Calculated properties

reconstructed amorphous Al₂O₃ with OH, plus 5.4 HF per nm², recoil ejection of H2O from the surface, H₂O kicked as a whole along the outward surface normal, no covalent bonds to the surface, O 0.96 Å below the highest atom, 1.11 nm² cell, 0 K by r2SCAN molecular dynamics (remark: not checked against measurements; a learned potential made the glass) => estimated residual outward kinetic energy of H₂O after escape, for a recoil energy of 1.199 eV 0.08 eV, estimated residual outward kinetic energy of H₂O after escape, for a recoil energy of 1.998 eV 0.84 eV